Within LDA, Al substituting for Sn (next to 6 S) in TiSn3S7Se (space group Cm) (1 in 6) (remark: doubtful: it includes the strain energy of another functional's geometry) is found to have a substitution energy of -1.0 eV.

Hf3GeSi4O16 (space group P1) was studied in PBE (remark: doubtful: it includes the strain energy of another functional's geometry), where its formation enthalpy equals -2.8 eV per atom.

Within PBE+D3(BJ), Sn3SSe5 (space group Cm) is found to have a formation enthalpy of -0.4 eV per atom.

A neutral Cu vacancy in Cu2TlTe2 (space group I4/mmm) (25-atom cell, from the pure elements) was studied in PET-OMAD-S (machine-learned potential), where its energy of formation equals 0.5 eV.